Calculated properties

[r2SCAN meta-GGA] InNbO4 (indium niobium oxide) (C2/m): static dielectric constant κ = 12.0
[r2SCAN+D3(BJ)-ATM] ordered ZnGe0.5Si0.5N2 (I-4): static dielectric constant κ = 9.5
[DFT (PBEsol)] TiO3 (P6322), on the lattice of IrO3: N(E) within ~0.2 eV of EF = 0.320 states/eV per atom, DOS spin polarization near EF = -99.94 %, highest spin moment of any atom = 0.658 μB
[r2SCANh] S1 Se2 Sn1 Te1 Ti1 (P1) (remark: doubtful: it includes the strain energy of another functional's geometry): formation energy referenced to the C2 phases of TiSnS2Se2 and TiSnTe2Se2 = 2.985 meV per atom
[r2SCAN meta-GGA] Ag2Ga2SeTe3 (C2): lowest optical-branch frequency at the BZ center (negative for an imaginary mode) = 28.35 cm⁻¹
[DFT (PBEsol)] BaEu4Li (P4/mmm): formation energy per atom = 0.03 eV atom⁻¹
[DFT (PBEsol)] CoAu3 (R-3m): elastic constant C12 = 168.9 GPa, elastic constant C13 = 138.2 GPa, elastic constant C33 = 232.3 GPa, elastic constant C44 = 30.42 GPa, highest spin moment of any atom = 1.848 μB, Voigt-Reuss-Hill Poisson ratio ν_VRH = 0.410
[DFT-LDA] CsKPdC2 (cesium potassium palladium carbide) (P3m1): lowest optical-branch frequency at the BZ center (negative for an imaginary mode) = 37.49 cm⁻¹
[DFT (PBEsol)] intermetallic CoAu5 (Cmmm) (remark: not the ground state): polycrystalline longitudinal sound velocity = 3.394 km s⁻¹, transverse elastic wave velocity in the polycrystal = 1.209 km s⁻¹, Debye temperature from elastic constants = 162.0 K
[r2SCAN+D3(BJ)] Br2 I2 Mn1 Pb1 (C2/m), constrained to the PbCdBr2I2 lattice: lowest optical-branch frequency at the BZ center (negative for an imaginary mode) = 40.31 cm⁻¹
[HISS] Tl2CuAgS2 (P-4m2): computed band-gap energy = 1.15 eV
[SCAN0] Cl2 F1 La1 (C2/c), constrained to the TbFCl2 lattice: computed band-gap energy = 7.49 eV
[optPBE-vdW] intermetallic CaMg2Ag3 (P4/mmm): computed band-gap energy = 0.00 eV
[HSE06+D3(BJ)] Tl2Ga2STe3 (P3m1): computed direct gap Eg,dir = 0.275 eV
[DFT (PBEsol)] MgPtCuPb (F-43m): formation energy per atom = -0.18 eV atom⁻¹
[MACE-MPA-0 (machine-learned potential)] HfVF6 (hafnium vanadium fluoride) (Fm-3m), constrained to the HfNbF6 lattice (remark: without LO-TO splitting): maximum zone-center phonon frequency (no LO-TO splitting) = 571 cm⁻¹